Calculations on the reaction HfCp2Cl2 → C10H9Cl2Hf* + H* (by C-H scission; HfCp2Cl2 = dichlorobis(cyclopentadienyl)hafnium) at a full inhibitor layer of aniline (bound by aniline → C6H6N* + ½ H2; 2.7 per nm²), less one molecule per cell, on bare W(110) (1.48 nm² cell) with r2SCAN+rVV10 (remark: not checked against measurements) yield a transition-state energy referenced to the reactants at infinite separation of -0.78 eV, an activation energy E<sub>a</sub> referenced to the adsorbed state of 0.74 eV, a ΔE‡ shift of the TS level by the inhibitor (inhibited − uninhibited, best site on each) of 1.55 eV and a reaction energy from the separated reactants to the adsorbed products of -1.68 eV.

With transition-state theory on rev-vdW-DF2//r2SCAN+rVV10, we obtain for H2O adsorbed on a full inhibitor layer of butyltrihydroxysilane (bound by Si(nBu)(OH)3 + OH* → SiC4H11O3* + H2O; 4.2 per nm²) on a-HfO<sub>2</sub> (6.7 OH/nm²) (supercell area 1.19 nm², p<sub>gas</sub> = 10 Pa) (remark: r2SCAN+rVV10 missed its lab check on layers' densities and losses; one patch of a glass that a learned potential made; the reference surface relaxed to a lower form) a log10 of the equilibrium fractional coverage of the molecular (non-dissociated) precursor state at 250 °C, ignoring its reactions of -5.0.

With transition-state theory on rev-vdW-DF2//r2SCAN+rVV10, we obtain for the reaction Ru(chd)(CO)3 → Ru(chd)(CO)2* + CO* (Ru(chd)(CO)3 = tricarbonyl(1,3-cyclohexadiene)ruthenium) at a full inhibitor layer of butanethiol (bound by BuSH → C4H9S* + ½ H2; 6.1 per nm²), less one molecule per cell, on clean (111) surface of copper (supercell area 1.48 nm², p<sub>gas</sub> = 10 Pa) (remark: not checked against measurements; with estimated vibrations) a log10 k<sub>fwd</sub> (k<sub>fwd</sub> in s⁻¹, adsorbed reactant) at 250 °C of -14.8.

With transition-state theory on r2SCAN+rVV10, we obtain for the reaction O-H* + Mo(NMe2)4 → O-Mo(NMe2)3* + HNMe2 (Mo(NMe2)4 = tetrakis(dimethylamido)molybdenum) at a full inhibitor layer of bis(dimethylamino)dimethylsilane (bound by SiMe2(NMe2)2 + H* → SiC4H12N* + C2H7N; 2.1 per nm²) on a-SiO<sub>2</sub> (4.1 OH/nm²) (supercell area 1.45 nm², p<sub>gas</sub> = 10 Pa) (remark: not checked against measurements; from a constrained structure, not a true saddle; one patch of a glass that a learned potential made; the slab has a lower form; the true top may be higher; with estimated vibrations) a log10 of the prefactor of the reaction from the adsorbed state in s⁻¹ at 250 °C of 9.9.

With transition-state theory on optB88-vdW//r2SCAN+rVV10, we obtain for tetrakis(tert-butoxo)hafnium adsorbed on TiN(111) surface with 1 ML of NH at the lattice positions of the next N layer (supercell area 1.47 nm², p<sub>gas</sub> = 10 Pa) (remark: not checked against measurements) a log10 of the equilibrium fractional coverage of the molecular (non-dissociated) precursor state at 250 °C, ignoring its reactions of -4.5.

With transition-state theory on rev-vdW-DF2//r2SCAN+rVV10, we obtain for the reaction C2H3O2* → C2H3O* + O* at a full inhibitor layer of acetic acid (bound by AcOH → C2H3O2* + ½ H2; 7.6 per nm²) on bare Ru(0001) (1.57 nm² cell) (remark: r2SCAN+rVV10 missed its lab check on layers' densities and losses; faster ways of decomposing weren't searched; other bonds change too; the product can fall back, so it assumes a further step that takes 1 s; the products may lie far above their lowest places; with estimated vibrations) a log10 of the site-normalized net reaction rate in s⁻¹ at 150 °C, with competing channels neglected of -22.9, a log10 of the site-normalized net reaction rate in s⁻¹ at 250 °C, with competing channels neglected of -18.6, a log10 of the site-normalized net reaction rate in s⁻¹ at 350 °C, with competing channels neglected of -15.6 and a log10 of the site-normalized net reaction rate in s⁻¹ at 450 °C, with competing channels neglected of -13.5.

With transition-state theory on rev-vdW-DF2//r2SCAN+rVV10, we obtain for the reaction Ru(tmm)(CO)3 → C7H5O3Ru* + H* (by C-H scission; Ru(tmm)(CO)3 = tricarbonyl(trimethylenemethane)ruthenium) at a full inhibitor layer of aniline (bound by aniline → C6H6N* + ½ H2; 3.0 per nm²), less one molecule per cell, on clean (111) surface of rhodium (supercell area 0.99 nm², p<sub>gas</sub> = 10 Pa) (remark: not checked against measurements; its electronic state is in doubt; r2SCAN+rVV10's magnetism here may be an artefact; with estimated vibrations) an Arrhenius activation energy for reaction from the adsorbed state (250 °C) of 0.54 eV, a log10 k<sub>fwd</sub> (k<sub>fwd</sub> in s⁻¹, adsorbed reactant) at 250 °C of 6.2, a decadic logarithm of the reverse reaction rate constant, k in s⁻¹, at 250 °C of 6.6 and a decadic logarithm of the reaction probability per incident molecule at 250 °C of -6.3.

With transition-state theory on optB88-vdW//r2SCAN+rVV10, we obtain for MoF6 adsorbed on a full inhibitor layer of ethanol (bound by EtOH → C2H5O* + ½ H2; 5.9 per nm²), less one molecule per cell, on bare Mo(110) (1.54 nm² cell) (remark: not checked against measurements; the inhibitors move aside, over an unknown barrier; the reference layer relaxed to a lower form; with estimated vibrations) an Arrhenius desorption activation energy of the intact molecule at 400 °C of 3.32 eV, a lg(k<sub>des</sub>/s⁻¹), molecular desorption, T = 250 °C of -15.8, a lg(k<sub>des</sub>/s⁻¹), molecular desorption, T = 400 °C of -8.6 and a lg(k<sub>des</sub>/s⁻¹), molecular desorption, T = 550 °C of -4.1.